At the r2SCAN shifted to the HSE06 gap level, HfGeO4 (I41/a) shows an ordinary-ray index of refraction at a wavelength of 589 nm of 2.04 and a refractive index nc at 589 nm of 1.99.
According to r2SCAN shifted to the HSE06 gap, LiMgPaS4 (Imma) has a RI at 589 nm (along a) of 2.31, a refractive index along the b axis at 589 nm of 2.52 and a refractive index nc at 589 nm of 2.52.
At the r2SCAN+U shifted to the HSE06 gap level, NaV6O11 (Cmc21) shows a RI at 589 nm (along a) of 2.95, a refractive index along the b axis at 589 nm of 2.74 and a refractive index nc at 589 nm of 2.77.
According to r2SCAN+U shifted to the HSE06 gap, HgNiOsO6 (P312) has an ordinary-ray index of refraction at a wavelength of 589 nm of 3.53 and a refractive index nc at 589 nm of 3.84.
According to r2SCAN shifted to the HSE06 gap, BaTaH7 (P21) has a refractive index at 589 nm in a direction 24° from the a axis of 2.18, a refractive index (589 nm, 46° from c) of 2.33 and a refractive index along the b axis at 589 nm of 2.75.
Measurements on Sr2Nb2O7 (Cmc21) find a refractive index of 2.06 (at 589 nm, least principal value) and a refractive index of 2.17 (at 589 nm, greatest principal value). At the r2SCAN shifted to the HSE06 gap level, Sr2Nb2O7 (Cmcm) shows a RI at 589 nm (along a) of 2.13, a refractive index along the b axis at 589 nm of 2.10 and a refractive index nc at 589 nm of 2.17.
According to r2SCAN+U shifted to the HSE06 gap, ZnMnO2 (Pna21) has a RI at 589 nm (along a) of 2.08, a refractive index along the b axis at 589 nm of 2.11 and a refractive index nc at 589 nm of 2.09.
At the r2SCAN shifted to the HSE06 gap level, Ba2CeTa2N6 (I4/mmm) shows an ordinary-ray index of refraction at a wavelength of 589 nm of 3.74 and a refractive index nc at 589 nm of 3.26.
At the r2SCAN+rVV10 shifted to the HSE06 gap level, C10H7Br5O (P-1) shows a refractive index n for 589 nm light polarised almost normal to the a–b plane of 1.70, a refractive index at 589 nm in a direction 15° from the a axis of 1.96 and a refractive index at 589 nm for light polarized at 11° to b of 2.04.
According to r2SCAN shifted to the HSE06 gap, Fr2CuF6 (I4/mmm) has an ordinary-ray index of refraction at a wavelength of 589 nm of 1.77 and a refractive index nc at 589 nm of 1.84.
According to r2SCAN+rVV10 shifted to the HSE06 gap, K4BeAs2 (R-3m) has an ordinary-ray index of refraction at a wavelength of 589 nm of 2.31 and a refractive index nc at 589 nm of 2.85.
According to r2SCAN shifted to the HSE06 gap, Rb2SmTbO4 (P2/m) has a refractive index along c* at a wavelength of 589 nm of 1.82, a refractive index along the b axis at 589 nm of 1.90 and a RI at 589 nm (along a) of 1.90.
At the r2SCAN+rVV10 shifted to the HSE06 gap level, C16H14N4S2 (Pc) shows a refractive index along the b axis at 589 nm of 1.79, a refractive index along c* at a wavelength of 589 nm of 1.92 and a RI at 589 nm (along a) of 1.95.
At the r2SCAN+rVV10 shifted to the HSE06 gap level, C2H2N4O12 (P21/c) shows a refractive index at 589 nm in a direction 46° from the a axis of 1.60, a refractive index along the b axis at 589 nm of 1.73 and a refractive index (589 nm, 39° from c) of 1.76.
According to r2SCAN shifted to the HSE06 gap with spin–orbit coupling, K4TlF5 (I4/m) has an ordinary-ray index of refraction at a wavelength of 589 nm of 1.58 and a refractive index nc at 589 nm of 1.60.
At the r2SCAN+rVV10 shifted to the HSE06 gap level, LiTlAgCl3 (P21/m) shows a refractive index (589 nm, 49° from c) of 2.01, a refractive index along the b axis at 589 nm of 2.01 and a refractive index at 589 nm in a direction 28° from the a axis of 2.06.
At the r2SCAN+rVV10 shifted to the HSE06 gap level, RbCuTeBr6 (C2) shows a refractive index n for 589 nm light polarised almost normal to the a–b plane of 2.30, a refractive index along the b axis at 589 nm of 2.74 and a refractive index at 589 nm in a direction 4° from the a axis of 2.75.
At the r2SCAN+rVV10 shifted to the HSE06 gap level, Ag3BiSe3 (R-3) shows an ordinary-ray index of refraction at a wavelength of 589 nm of 5.55 and a refractive index nc at 589 nm of 4.71.
According to r2SCAN shifted to the HSE06 gap, MgCr2SnSe6 (R3) has an ordinary-ray index of refraction at a wavelength of 589 nm of 3.58 and a refractive index nc at 589 nm of 3.74.
At the r2SCAN shifted to the HSE06 gap level, Na2CuP2O7 (C2/c) shows a refractive index (589 nm, 4° from c) of 1.57, a refractive index (589 nm, nearly ⊥ bc plane) of 1.60 and a refractive index along the b axis at 589 nm of 1.60.
At the r2SCAN shifted to the HSE06 gap with spin–orbit coupling level, Tl4HgCl4 (I4/m) shows an ordinary-ray index of refraction at a wavelength of 589 nm of 2.58 and a refractive index nc at 589 nm of 2.25.
According to r2SCAN+rVV10 shifted to the HSE06 gap, C9H19NO7 (P1) has a refractive index at 589 nm for light polarized at 48° to b of 1.55, a refractive index at 589 nm for light polarized in a second direction, also 48° from b of 1.59 and a refractive index (589 nm, 34° from c) of 1.61.
According to r2SCAN shifted to the HSE06 gap, CaS2O7 (P-1) has a refractive index at 589 nm for light polarized at 41° to b of 1.49, a refractive index (589 nm, 34° from c) of 1.50 and a refractive index at 589 nm in a direction 29° from the a axis of 1.51.
According to r2SCAN+U+rVV10 shifted to the HSE06 gap, KPbTiCl6 (Cc) has a refractive index (589 nm, 6° from c) of 1.92, a refractive index (589 nm, nearly ⊥ bc plane) of 1.98 and a refractive index along the b axis at 589 nm of 2.01.